Simulation summary

Calculations on migration of the N interstitial in YF3 (orthorhombic, 3- charge state) with hybrid DFT (HSE06) (remark: r2SCAN's barrier changed by +0.31 eV from the smaller supercell to the larger, so it may not be converged in the cell's size; r2SCAN's value in the smaller cell, where this and the later corrections are taken, differs from the larger cell's by 0.31 eV; this method missed its lab check) yield a migration energy barrier in the [0 0 1] direction of 1.58 eV.
Calculations on Zr migration by the interstitial mechanism in HfO2 (space group P21/c) (monoclinic, charge +4) with hybrid DFT (HSE06) yield an energy barrier for migration along [1 0 0] of 2.29 eV.